DFT (r2SCAN) gives ScIn3S6 (space group R3) (at 600 K) a lattice thermal conductivity (a) of 1.4 W/(m K), a lattice thermal conductivity (b) of 1.4 W/(m K) and a lattice thermal conductivity (c) of 1.6 W/(m K).
r2SCAN+rVV10 gives CdAlBiTe (space group R3m) (at 600 K) a lattice thermal conductivity of 2.5 W/(m K), an isotopically pure lattice thermal conductivity of 2.5 W/(m K), a lattice thermal conductivity in 100 nm grains of 1.6 W/(m K), a lattice thermal diffusivity of 2.0 mm²/s, an isochoric heat capacity of 1.24 MJ/(m³ K) and a heat capacity weighted anharmonic linewidth percent of frequency of 3.1.
DFT (r2SCAN) gives LaHfSbO6 (space group P312) (at 300 K) a lattice thermal conductivity (a) of 6.7 W/(m K), a lattice thermal conductivity (b) of 6.7 W/(m K) and a lattice thermal conductivity (c) of 4.7 W/(m K).
DFT (r2SCAN) gives Ti5Al2C3 MAX phase (600 K) (remark: metallic, and in good metals electrons carry most of the heat; by r2SCAN, their part is 46 W/(m K) at 300 K; the lattice part leaves out scattering by electrons, so may be too high) a lattice thermal conductivity of 12 W/(m K), an isotopically pure lattice thermal conductivity of 13 W/(m K), a lattice thermal conductivity in 100 nm grains of 9.4 W/(m K), a lattice thermal diffusivity of 4.2 mm²/s, an isochoric heat capacity of 2.91 MJ/(m³ K) and a heat capacity weighted anharmonic linewidth percent of frequency of 1.2.
DFT (r2SCAN) predicts that magnesium molybdate (space group #63) (300 K) has a lattice thermal conductivity (a) of 9.7 W/(m K), a lattice thermal conductivity (b) of 7.2 W/(m K) and a lattice thermal conductivity (c) of 6.6 W/(m K).
r2SCAN+U gives BiMnSbO6 (space group #163) (600 K) a lattice thermal conductivity (a) of 3.2 W/(m K), a lattice thermal conductivity (b) of 3.2 W/(m K) and a lattice thermal conductivity (c) of 2.5 W/(m K).
DFT (r2SCAN) gives Sr3AgSbO6 (space group #167) (600 K) a lattice thermal conductivity of 1.4 W/(m K), an isotopically pure lattice thermal conductivity of 1.4 W/(m K), a lattice thermal conductivity in 100 nm grains of 1.2 W/(m K), a lattice thermal diffusivity of 0.51 mm²/s, an isochoric heat capacity of 2.66 MJ/(m³ K) and a heat capacity weighted anharmonic linewidth percent of frequency of 7.6.
DFT (r2SCAN) gives HgIn2S4 (space group Fd-3m) (at 300 K) a lattice thermal conductivity of 1.6 W/(m K), an isotopically pure lattice thermal conductivity of 1.6 W/(m K), a lattice thermal conductivity in 100 nm grains of 1.3 W/(m K), a lattice thermal diffusivity of 0.99 mm²/s, an isochoric heat capacity of 1.64 MJ/(m³ K) and a heat capacity weighted anharmonic linewidth percent of frequency of 3.9.
DFT (r2SCAN) gives Ba2PdZrO6 (space group #225) (300 K) a lattice thermal conductivity of 8.8 W/(m K), an isotopically pure lattice thermal conductivity of 8.9 W/(m K), a lattice thermal conductivity in 100 nm grains of 5.6 W/(m K), a lattice thermal diffusivity of 3.6 mm²/s, an isochoric heat capacity of 2.46 MJ/(m³ K) and a heat capacity weighted anharmonic linewidth percent of frequency of 1.6.
DFT (r2SCAN) predicts that rosiaite-type strontium metaantimonate (600 K) has a lattice thermal conductivity (a) of 6.2 W/(m K), a lattice thermal conductivity (b) of 6.2 W/(m K) and a lattice thermal conductivity (c) of 2.4 W/(m K).
DFT (r2SCAN) gives Zr2RuPtBi2 (space group #122) (300 K) a lattice thermal conductivity (a) of 8.5 W/(m K), a lattice thermal conductivity (b) of 8.5 W/(m K) and a lattice thermal conductivity (c) of 8.0 W/(m K).
DFT (r2SCAN) predicts that MgZnPdO4 (space group #74) (600 K) has a lattice thermal conductivity (a) of 10 W/(m K), a lattice thermal conductivity (b) of 14 W/(m K) and a lattice thermal conductivity (c) of 11 W/(m K).
r2SCAN+rVV10 gives CaYBiSe4 (space group #10) (300 K) a lattice thermal conductivity of 3.3 W/(m K), an isotopically pure lattice thermal conductivity of 3.3 W/(m K), a lattice thermal conductivity in 100 nm grains of 2.3 W/(m K), a lattice thermal diffusivity of 2.3 mm²/s, an isochoric heat capacity of 1.41 MJ/(m³ K) and a heat capacity weighted anharmonic linewidth percent of frequency of 1.7.
r2SCAN+rVV10 gives SrSb2O4 (space group #12) (300 K) a lattice thermal conductivity of 4.0 W/(m K), an isotopically pure lattice thermal conductivity of 4.0 W/(m K), a lattice thermal conductivity in 100 nm grains of 3.1 W/(m K), a lattice thermal diffusivity of 2.1 mm²/s, an isochoric heat capacity of 1.89 MJ/(m³ K) and a heat capacity weighted anharmonic linewidth percent of frequency of 3.2.
DFT (r2SCAN) predicts that Ca2InSbO6 (space group #14) (300 K) has a lattice thermal conductivity of 5.0 W/(m K), an isotopically pure lattice thermal conductivity of 5.0 W/(m K), a lattice thermal conductivity in 100 nm grains of 3.6 W/(m K), a lattice thermal diffusivity of 1.9 mm²/s, an isochoric heat capacity of 2.62 MJ/(m³ K) and a heat capacity weighted anharmonic linewidth percent of frequency of 2.3.
DFT (r2SCAN) predicts that BaNbVO6 (space group #143) (300 K) has a lattice thermal conductivity (a) of 3.2 W/(m K), a lattice thermal conductivity (b) of 3.2 W/(m K) and a lattice thermal conductivity (c) of 1.8 W/(m K).
r2SCAN+rVV10 gives W3MoSe4S4 (space group #156) (600 K) a lattice thermal conductivity of 31 W/(m K), an isotopically pure lattice thermal conductivity of 33 W/(m K), a lattice thermal conductivity in 100 nm grains of 15 W/(m K), a lattice thermal diffusivity of 15 mm²/s, an isochoric heat capacity of 2.07 MJ/(m³ K) and a heat capacity weighted anharmonic linewidth percent of frequency of 0.46.
DFT (r2SCAN) gives BiPO4 (space group P21/m) (at 300 K) a lattice thermal conductivity of 3.3 W/(m K), an isotopically pure lattice thermal conductivity of 3.3 W/(m K), a lattice thermal conductivity in 100 nm grains of 2.5 W/(m K), a lattice thermal diffusivity of 1.6 mm²/s, an isochoric heat capacity of 2.11 MJ/(m³ K) and a heat capacity weighted anharmonic linewidth percent of frequency of 3.2.
r2SCAN+U gives monoclinic iron(III) phosphate (300 K) a lattice thermal conductivity (a) of 2.4 W/(m K), a lattice thermal conductivity (b) of 2.4 W/(m K) and a lattice thermal conductivity (c) of 2.8 W/(m K).
r2SCAN+rVV10 predicts that Ag2MgSnTe4 (space group #121) (300 K) has a lattice thermal conductivity of 0.99 W/(m K), an isotopically pure lattice thermal conductivity of 1.0 W/(m K), a lattice thermal conductivity in 100 nm grains of 0.71 W/(m K), a lattice thermal diffusivity of 0.82 mm²/s, an isochoric heat capacity of 1.21 MJ/(m³ K) and a heat capacity weighted anharmonic linewidth percent of frequency of 5.0.
r2SCAN+rVV10 predicts that Sr2ZnBiN (space group P21/m) (at 300 K) has a lattice thermal conductivity of 2.2 W/(m K), an isotopically pure lattice thermal conductivity of 2.2 W/(m K), a lattice thermal conductivity in 100 nm grains of 1.5 W/(m K), a lattice thermal diffusivity of 1.4 mm²/s, an isochoric heat capacity of 1.51 MJ/(m³ K) and a heat capacity weighted anharmonic linewidth percent of frequency of 2.6.
r2SCAN+U predicts that CrF3 (space group R-3c) (at 300 K) has a lattice thermal conductivity (a) of 16 W/(m K), a lattice thermal conductivity (b) of 16 W/(m K) and a lattice thermal conductivity (c) of 26 W/(m K).
DFT (r2SCAN) gives Li6CuB4O10 (space group #2) (600 K) a lattice thermal conductivity of 2.2 W/(m K), an isotopically pure lattice thermal conductivity of 2.2 W/(m K), a lattice thermal conductivity in 100 nm grains of 2.1 W/(m K), a lattice thermal diffusivity of 0.60 mm²/s, an isochoric heat capacity of 3.70 MJ/(m³ K) and a heat capacity weighted anharmonic linewidth percent of frequency of 7.8.
DFT (r2SCAN) gives TlCr3S5 (space group C2/m) (at 300 K) a lattice thermal conductivity of 3.0 W/(m K), an isotopically pure lattice thermal conductivity of 3.0 W/(m K), a lattice thermal conductivity in 100 nm grains of 2.7 W/(m K), a lattice thermal diffusivity of 1.5 mm²/s, an isochoric heat capacity of 1.93 MJ/(m³ K) and a heat capacity weighted anharmonic linewidth percent of frequency of 2.6.